| Formula | Space group | Case | Method | Remark | Result |
|---|---|---|---|---|---|
| SbAsP2 | Cm | - | r2SCAN+rVV10 | - | gravimetric heat capacity at constant volume (298 K) 0.349 J/g·K |
| orthorhombic perovskite strontium plumbate | - | - | r2SCAN + SOC | The undoped crystal's own electrons and holes change the coefficient by 10 μV/K or more up to 10¹⁹ per cm³ at 900 K, and the second set's often at heavier doping and lower temperature too. Those values hang on the gap, and on giving electrons and holes the same relaxation time. r2SCAN usually makes a gap too narrow. HSE06 gives these bands a gap of 1.36 eV | 600 K thermoelectric power (TEP) without doping -344 uV/K; 900 K thermoelectric power (TEP) without doping -316 uV/K |
| chopinite magnesium phosphate | - | for T = 300 K | r2SCAN | - | κL 7.8 W/(m K); κ_lat without phonon-isotope scattering 7.8 W/(m K); lattice thermal conductivity at a crystallite size of 100 nm 5.4 W/(m K); thermal diffusivity α (lattice only) 3.2 mm²/s; CV per unit volume 2.45 MJ/(m³ K); heat-capacity-weighted mean anharmonic linewidth relative to frequency (%) 1.5 |
| beryllium arsenide (BeAs2) | C2/c | for T = 300 K | r2SCAN | - | κL 45 W/(m K); κ_lat without phonon-isotope scattering 45 W/(m K); lattice thermal conductivity at a crystallite size of 100 nm 13 W/(m K); thermal diffusivity α (lattice only) 25 mm²/s; CV per unit volume 1.81 MJ/(m³ K); heat-capacity-weighted mean anharmonic linewidth relative to frequency (%) 0.27 |